{"formula": "Ni diffusion along the Σ5 (210)[001] symmetric tilt grain boundary in fcc Rh", "xc": "RPBE", "remark": "the same calculation in r2SCAN missed its lab check", "Q = E_f + E_m along [001] (E_f = 0 if no defect must form) [eV]": 1.41, "Q = E_f + E_m along [1-20] (E_f = 0 if no defect must form) [eV]": 1.94, "activation energy in the easiest direction minus the bulk value [eV]": -1.79, "activation energy in the easiest direction minus the bulk value, plus the segregation energy [eV]": -1.98}
{"formula": "amorphous SiO2 surface at a coverage of 4.1 OH per nm²", "case": "Cl atom (in Cl2Ta; bonded to Ta; accepting an H bond from O) of the adsorbed product of the step O-H* + (O)2TaCl3* → (O)3TaCl2* + HCl (earlier: TaCl5 binds at O-H and loses Cl as HCl, then the grafted group loses Cl as HCl to another O-H), adsorption density 0.69 nm⁻²", "xc": "r2SCAN ΔSCF on r2SCAN+rVV10 geometries", "remark": "not checked against measurements; one small patch, and a learned potential made the glass; the surface is metastable, as it has a lower form; the product may have lower forms", "core-level Cl 2p3/2 binding-energy shift relative to Cl bonded to Ta in gaseous TaCl5, a mean over 5 such atoms [eV]": -1.01, "initial-state Cl 2p3/2 core-level shift vs. Cl bonded to Ta in gas-phase TaCl5, averaged over 5 such atoms [eV]": -0.61, "final-state component of the Cl 2p3/2 core-level shift (CLS) vs. Cl bonded to Ta in gas-phase TaCl5, mean of 5 such atoms [eV]": -0.40}
{"formula": "gaseous Si(iBu)F3", "case": "name: trifluoro(isobutyl)silane", "xc": "CCSD(T)//ωB97X-D3(BJ)", "remark": "not checked against measurements", "vertical ionisation energy (VIE) [eV]": 11.66, "AIE [eV]": 10.53}
{"formula": "boron at the Σ17 (530) symmetric grain boundary with tilt axis [001] in body-centred cubic tungsten", "case": "boundary loaded with 1.14 solute atoms per nm²", "xc": "RPBE", "remark": "the same calculation in r2SCAN missed its lab check", "minimum segregation energy over all sites, relative to the most stable bulk W site (negative if bound) [eV]": -3.60}
{"formula": "the reaction BHOC(CH3)(CHC(CH3)(O))* → BOC(CH3)(CHC(CH3)(O))* + H* on Mo(111)", "xc": "harmonic transition-state theory on r2SCAN+rVV10//rev-vdW-DF2", "remark": "the same calculation in rev-vdW-DF2 missed its lab check on barriers", "200 °C forward rate constant, log10(k/s⁻¹)": 11.6, "300 °C forward rate constant, log10(k/s⁻¹)": 11.9, "400 °C forward rate constant, log10(k/s⁻¹)": 12.1, "log10 of the reverse rate coefficient in s⁻¹ per surface site at 300 °C, for unit coverages of the reacting species": 10.5}
{"formula": "HfO2", "sg": "Pca21", "case": "N on O's site next to N on O's site, charge +1, spin 1/2, on the O site with 3 Hf at a mean 2.10 Å and the O site with 3 Hf at a mean 2.10 Å, about C1 symmetry, nucleus: Hf with 6 O at 2.10 to 2.31 Å and 1 N at 2.17 Å, 3.04 Å from the atom with the most spin", "xc": "r2SCAN on HSE06 geometries", "remark": "the electron may be partly the host's own; the isotropic part lacks core polarization", "isotropic hyperfine coupling constant of ¹⁷⁷Hf [MHz]": 83.4, "¹⁷⁷Hf anisotropic hyperfine parameter b (A∥ = a + 2b) [MHz]": 6.68}
{"formula": "the reaction CH3CH(CH3)NCH* → CH3C(CH3)NCH* + H* on Al-terminated NiAl(100)", "xc": "harmonic transition-state theory on rev-vdW-DF2", "remark": "this method missed its lab check on barriers", "200 °C forward rate constant, log10(k/s⁻¹)": 3.3, "300 °C forward rate constant, log10(k/s⁻¹)": 5.0, "400 °C forward rate constant, log10(k/s⁻¹)": 6.2, "log10 of the reverse rate coefficient in s⁻¹ per surface site at 300 °C, for unit coverages of the reacting species": 7.7}
{"formula": "As at the Ga site near the cation-terminated In0.5Ga0.5As(001) interface with Al2O3 on top", "case": "0.6 Å into In0.5Ga0.5As from interface 1 (cation-terminated top (001) face of In0.5Ga0.5As, in contact with Al2O3)", "xc": "HSE", "remark": "one site in one model; a metastable level; this method missed its lab check", "ε(+2/+1) − E_VBM, In0.5Ga0.5As [eV]": 0.51, "ε(+1/0) − E_VBM, In0.5Ga0.5As [eV]": 0.27}
{"formula": "tetragonal HfSiO4", "sg": "I41/amd", "case": "phosphorus-for-silicon substitution adjacent to an aluminum-for-silicon substitution, charge 0, atom: Al with 4 O at 1.72 to 1.73 Å, part of the defect", "xc": "HSE06 ΔSCF on r2SCAN geometries", "remark": "such values missed their lab check, which had only other elements", "Al 2p core-level shift with respect to Al_Si in the -1 charge state [eV]": 0.29}
{"formula": "amorphous ternary oxide containing indium and gallium in a mole ratio of 3 to 1", "case": "In atom (neighbours O at 2.03, 2.05, 2.15 and 2.21 Å; nearest metal Ga at 3.12 Å; 2.26 Å from the defect) at an O vacancy (charge +1; the missing O was bonded to 2 In and 1 Ga; nearest metals Ga at 1.7 Å, In at 2.3 Å, In at 2.4 Å, In at 3.1 Å and Ga at 3.5 Å)", "xc": "HSE06 on r2SCAN geometries", "remark": "not checked against measurements; a learned potential made the glass; this method's Ga and In couplings were 30 to 70% too small in two measured radicals; the isotropic part lacks core polarization; this form is never the stable one in HSE06", "¹¹⁵In isotropic hyperfine coupling constant [MHz]": 63.3, "¹¹⁵In A-tensor principal value (smallest by absolute value) [MHz]": 50.9, "¹¹⁵In A-tensor principal value (middle by absolute value) [MHz]": 54.7, "principal ¹¹⁵In hyperfine coupling constant of greatest magnitude [MHz]": 84.4}
{"formula": "the gas-phase abstraction Ru(CH2CHCHCH2)(PhEt) + NH2 → Ru(cyclo[C(CH2CH2)CHCHCHCHCH])(CH2CHCHCH2) + NH3", "case": "PhEt: ethylbenzene", "xc": "PW6B95-D3(BJ)//ωB97X-D3(BJ)", "remark": "the same calculation in ωB97M-V missed its lab check on transition metals' reaction enthalpies", "enthalpy change from reactants to products at 298 K [kJ/mol]": -25.8}
{"formula": "rock-salt MgO co-substituted with 1 Al at Mg sites and 1 N at O sites in 16 formula units", "case": "most stable configuration found, fully relaxed, I4mm symmetry, pseudocubic a ≤ b ≤ c", "xc": "PBEsol on r2SCAN+rVV10 geometries", "remark": "not checked against measurements", "average Born effective charge of O along the a axis [e]": -2.00, "average Born effective charge of O along the b axis [e]": -2.01, "mean Z*_cc(O) [e]": -2.01, "average Born effective charge of N along the a axis [e]": -2.41, "average Born effective charge of N along the b axis [e]": -2.08, "mean Z*_cc(N) [e]": -2.08}